Computed values

1. LiCuMn2O4 (P-1): PET-OMat-S (machine-learned potential) Hill-averaged shear modulus GH 35.76 GPa, polycrystalline Young's modulus (Hill) 95.95 GPa, Poisson's ratio (Hill) 0.342, longitudinal wave velocity of the polycrystalline aggregate 5.954 km s⁻¹, polycrystalline shear wave velocity 2.919 km s⁻¹, θD from elastic constants 425.3 K
2. trigonal indium gallium aluminum phosphide (InGaAlP3) (P3m1, trigonal): PET-OMat-S (machine-learned potential) Hill-averaged shear modulus GH 40.10 GPa, polycrystalline Young's modulus (Hill) 101.2 GPa, elastic tensor component C11 130.0 GPa, elastic tensor component C12 43.29 GPa, elastic tensor component C13 36.98 GPa, elastic tensor component C33 144.8 GPa
3. orthorhombic titanium tungsten germanide (Ti2WGe6) (C222, orthorhombic): MACE-MPA-0 (machine-learned potential) Hill-averaged shear modulus GH 98.99 GPa, polycrystalline Young's modulus (Hill) 244.7 GPa, Poisson's ratio (Hill) 0.236, longitudinal wave velocity of the polycrystalline aggregate 5.851 km s⁻¹, polycrystalline shear wave velocity 3.440 km s⁻¹, θD from elastic constants 452.6 K
4. Pb4S2SeTe (P2/m): PBE Hill-averaged shear modulus GH 26.99 GPa, polycrystalline Young's modulus (Hill) 67.96 GPa, Poisson's ratio (Hill) 0.259, longitudinal wave velocity of the polycrystalline aggregate 3.293 km s⁻¹, polycrystalline shear wave velocity 1.878 km s⁻¹
5. FeZnTe2 (R3m): MACE-MPA-0 (machine-learned potential) (remark: not the ground state) Hill-averaged shear modulus GH 20.45 GPa, polycrystalline Young's modulus (Hill) 53.14 GPa, elastic tensor component C11 73.76 GPa, elastic tensor component C12 31.98 GPa, elastic tensor component C13 25.76 GPa, elastic tensor component C33 82.61 GPa
6. trigonal Ge1 Si2 Sn3 (P3m1, trigonal): SevenNet-l3i5 (machine-learned potential) Hill-averaged shear modulus GH 21.69 GPa, polycrystalline Young's modulus (Hill) 56.59 GPa, elastic tensor component C11 77.99 GPa, elastic tensor component C12 31.60 GPa, elastic tensor component C13 31.92 GPa, elastic tensor component C33 87.24 GPa
7. orthorhombic F1 Nb1 Se2 (P212121, orthorhombic): SevenNet-l3i5 (machine-learned potential) Hill-averaged shear modulus GH 6.09 GPa, polycrystalline Young's modulus (Hill) 14.78 GPa, total energy with respect to the Amm2 structure -83.68 meV per atom, Poisson's ratio (Hill) 0.213, longitudinal wave velocity of the polycrystalline aggregate 2.025 km s⁻¹, polycrystalline shear wave velocity 1.223 km s⁻¹
8. monoclinic As1 Ga3 In1 Sb3 (Cm, monoclinic): LDA Hill-averaged shear modulus GH 31.62 GPa, polycrystalline Young's modulus (Hill) 79.83 GPa, Poisson's ratio (Hill) 0.262, empirically predicted hardness HV 4.775 GPa, longitudinal wave velocity of the polycrystalline aggregate 4.141 km s⁻¹, polycrystalline shear wave velocity 2.350 km s⁻¹
9. HfGeO4 (C2/m): SevenNet-0+D3(BJ) (machine-learned potential) Hill-averaged shear modulus GH 34.40 GPa, polycrystalline Young's modulus (Hill) 95.68 GPa, Poisson's ratio (Hill) 0.391, longitudinal wave velocity of the polycrystalline aggregate 5.321 km s⁻¹, polycrystalline shear wave velocity 2.255 km s⁻¹, θD from elastic constants 323.7 K
10. cubic Co-Cu compound CoCu2 (Fm-3m, cubic): PET-OMat-S (machine-learned potential) Hill-averaged shear modulus GH 11.14 GPa, polycrystalline Young's modulus (Hill) 32.29 GPa, elastic tensor component C11 117.2 GPa, elastic tensor component C12 102.9 GPa, elastic tensor component C44 14.99 GPa
11. rhombohedral beryllium cadmium mercury sulfide (BeCd3Hg3S7) (R3m, rhombohedral): PET-OMat-S (machine-learned potential) Hill-averaged shear modulus GH 8.58 GPa, polycrystalline Young's modulus (Hill) 24.43 GPa, elastic tensor component C11 59.40 GPa, elastic tensor component C12 53.10 GPa, elastic tensor component C13 39.56 GPa, elastic tensor component C33 101.5 GPa
12. tetragonal barium zirconium tin oxide (Ba2ZrSnO6) (P4/mmm, tetragonal): SevenNet-0 (machine-learned potential) Hill-averaged shear modulus GH 84.94 GPa, polycrystalline Young's modulus (Hill) 213.5 GPa, elastic tensor component C11 259.5 GPa, elastic tensor component C12 96.33 GPa, elastic tensor component C13 85.56 GPa, elastic tensor component C33 261.8 GPa
13. monoclinic Al2 As1 P1 (Pm, monoclinic): GFN1-xTB (tight binding) Hill-averaged shear modulus GH 33.23 GPa, polycrystalline Young's modulus (Hill) 85.88 GPa, Poisson's ratio (Hill) 0.292, empirically predicted hardness HV 5.017 GPa, longitudinal wave velocity of the polycrystalline aggregate 6.050 km s⁻¹, polycrystalline shear wave velocity 3.278 km s⁻¹
14. hexagonal Sb (P63/mmc, hexagonal): PET-OMAD-S (machine-learned potential) Hill-averaged shear modulus GH 18.54 GPa, polycrystalline Young's modulus (Hill) 49.97 GPa, total energy with respect to the R-3m structure 141.2 meV per atom; vs expt.: Sb (A7, R-3m): shear modulus 20.7 GPa; Sb (R-3m): Young's modulus 77.47 GPa
15. rhombohedral scandium lead boride (ScPb3B3) (R3m, rhombohedral): PET-OMat-S (machine-learned potential) Hill-averaged shear modulus GH 9.03 GPa, polycrystalline Young's modulus (Hill) 25.45 GPa, elastic tensor component C11 68.09 GPa, elastic tensor component C12 53.01 GPa, elastic tensor component C13 19.20 GPa, elastic tensor component C33 97.23 GPa
16. antiperovskite Ca3SnO (Pm-3m, cubic): PBE Hill-averaged shear modulus GH 45.55 GPa, polycrystalline Young's modulus (Hill) 107.0 GPa, elastic tensor component C11 106.8 GPa, elastic tensor component C12 28.77 GPa, elastic tensor component C44 50.51 GPa, Poisson's ratio (Hill) 0.174
17. trigonal indium scandium nitride (In3Sc5N8) (P3m1, trigonal): PET-OMAD-S+D3(BJ) (machine-learned potential) Hill-averaged shear modulus GH 65.67 GPa, polycrystalline Young's modulus (Hill) 173.4 GPa, elastic tensor component C11 229.2 GPa, elastic tensor component C12 160.9 GPa, elastic tensor component C13 95.46 GPa, elastic tensor component C33 284.8 GPa
18. monoclinic B1 Fe2 Sb1 (P21, monoclinic): MACE-MPA-0 (machine-learned potential) Hill-averaged shear modulus GH 33.57 GPa, polycrystalline Young's modulus (Hill) 91.24 GPa, Poisson's ratio (Hill) 0.359, longitudinal wave velocity of the polycrystalline aggregate 4.575 km s⁻¹, polycrystalline shear wave velocity 2.145 km s⁻¹, θD from elastic constants 299.0 K
19. Ge2Si (Pmn21): LDA Hill-averaged shear modulus GH 56.41 GPa, polycrystalline Young's modulus (Hill) 137.7 GPa, Poisson's ratio (Hill) 0.220, empirically predicted hardness HV 8.519 GPa, longitudinal wave velocity of the polycrystalline aggregate 5.918 km s⁻¹
20. tetragonal barium titanium oxide (BaTiO3) (P4mm, tetragonal), using the PbTiO3 cell parameters: PBE Hill-averaged shear modulus GH 32.91 GPa, polycrystalline Young's modulus (Hill) 85.04 GPa, elastic tensor component C11 237.2 GPa, elastic tensor component C12 142.0 GPa, elastic tensor component C13 84.80 GPa; vs expt.: unstrained BaTiO3 (P4mm): Young's modulus 110 GPa (298 K, poled ceramic); unstrained BaTiO3 (tetragonal, P4mm): shear modulus 67 GPa (293 K, polycrystal average from single-crystal data), C11 243 GPa (single crystal, constant electric field), C12 128 GPa (298 K), C13 123 GPa (single crystal, constant electric field)
21. trigonal Ge1 Si5 (P3m1, trigonal): GFN1-xTB (tight binding) Hill-averaged shear modulus GH 44.38 GPa, polycrystalline Young's modulus (Hill) 113.0 GPa, elastic tensor component C11 149.2 GPa, elastic tensor component C12 53.87 GPa, elastic tensor component C13 46.14 GPa, elastic tensor component C33 156.5 GPa
22. cubic Ta-Mn-Ru-Al compound TaMnRuAl (F-43m, cubic): SevenNet-0 (machine-learned potential) Hill-averaged shear modulus GH 56.94 GPa, polycrystalline Young's modulus (Hill) 155.8 GPa, elastic tensor component C11 248.4 GPa, elastic tensor component C12 171.9 GPa, elastic tensor component C44 74.34 GPa, Poisson's ratio (Hill) 0.368
23. cubic B4 N3 P1 (P-43m, cubic): PET-OMAD-S (machine-learned potential) Hill-averaged shear modulus GH 238.6 GPa, polycrystalline Young's modulus (Hill) 557.4 GPa, elastic tensor component C11 533.1 GPa, elastic tensor component C12 153.7 GPa, elastic tensor component C44 278.1 GPa, Poisson's ratio (Hill) 0.168
24. trigonal Ag-Cu-Sn compound AgCuSn2 (P3m1, trigonal): MACE-MPA-0 (machine-learned potential) Hill-averaged shear modulus GH 14.35 GPa, polycrystalline Young's modulus (Hill) 39.71 GPa, elastic tensor component C11 71.68 GPa, elastic tensor component C12 58.24 GPa, elastic tensor component C13 40.07 GPa, elastic tensor component C33 92.79 GPa
25. orthorhombic Ge7 Si5 Sn2 (Imm2, orthorhombic), 29% unlike-species pairs, Imm2 ordering: PBEsol Hill-averaged shear modulus GH 46.25 GPa, polycrystalline Young's modulus (Hill) 113.8 GPa, Poisson's ratio (Hill) 0.230, empirically predicted hardness HV 6.984 GPa, longitudinal wave velocity of the polycrystalline aggregate 5.381 km s⁻¹, polycrystalline shear wave velocity 3.187 km s⁻¹
26. monoclinic strontium niobium carbide (SrNb2C2) (P2/m, monoclinic): SevenNet-l3i5 (machine-learned potential) Hill-averaged shear modulus GH 20.33 GPa, polycrystalline Young's modulus (Hill) 57.06 GPa, Poisson's ratio (Hill) 0.404, longitudinal wave velocity of the polycrystalline aggregate 4.778 km s⁻¹, polycrystalline shear wave velocity 1.921 km s⁻¹, θD from elastic constants 247.5 K
27. HfTaVC3 (C2/c): PET-MAD-S 1.6 (machine-learned potential) Hill-averaged shear modulus GH 152.5 GPa, polycrystalline Young's modulus (Hill) 377.5 GPa
28. C (Fd-3m), at 1.5 GPa: PET-OMAD-S (machine-learned potential) Hill-averaged shear modulus GH 473.6 GPa, polycrystalline Young's modulus (Hill) 1039 GPa, elastic tensor component C11 968.1 GPa, elastic tensor component C12 161.0 GPa, elastic tensor component C44 527.0 GPa, Poisson's ratio (Hill) 0.097; vs expt.: C (cubic, Fd-3m) at ambient pressure: C44 576 GPa (single crystal); C (diamond, Fd-3m) at ambient pressure: shear modulus 535 GPa (isotropic average), Young's modulus 1140 GPa, C11 1076 GPa (single crystal, 298 K, adiabatic), C12 124 GPa (single crystal, 298 K, adiabatic), Poisson's ratio 0.07 (298 K)
29. monoclinic Ge9 Si3 Sn4 (Cm, monoclinic): MACE-MPA-0 (machine-learned potential) Hill-averaged shear modulus GH 27.09 GPa, polycrystalline Young's modulus (Hill) 70.57 GPa, Poisson's ratio (Hill) 0.302, empirically predicted hardness HV 4.091 GPa, longitudinal wave velocity of the polycrystalline aggregate 4.402 km s⁻¹, polycrystalline shear wave velocity 2.343 km s⁻¹
30. tetragonal magnesium cobalt nickel carbide (Mg2Co3Ni3C2) (P4mm, tetragonal): PET-OMat-S (machine-learned potential) Hill-averaged shear modulus GH 83.14 GPa, polycrystalline Young's modulus (Hill) 216.3 GPa, total-energy difference E − E(ordered Pmmm) 4.327 meV per atom, Poisson's ratio (Hill) 0.301, longitudinal wave velocity of the polycrystalline aggregate 6.703 km s⁻¹, polycrystalline shear wave velocity 3.575 km s⁻¹
31. trigonal yttrium scandium aluminum nitride (YScAlN3) (P3m1, trigonal): PET-OMat-S (machine-learned potential) Hill-averaged shear modulus GH 105.8 GPa, polycrystalline Young's modulus (Hill) 266.6 GPa, elastic tensor component C11 342.8 GPa, elastic tensor component C12 127.4 GPa, elastic tensor component C13 82.52 GPa, elastic tensor component C33 400.1 GPa
32. rhombohedral Fe-Co-Au compound FeCo2Au4 (R-3m, rhombohedral): EAM (force field) Hill-averaged shear modulus GH 43.97 GPa, polycrystalline Young's modulus (Hill) 121.4 GPa, elastic tensor component C11 249.4 GPa, elastic tensor component C12 143.8 GPa, elastic tensor component C13 122.5 GPa, elastic tensor component C33 242.7 GPa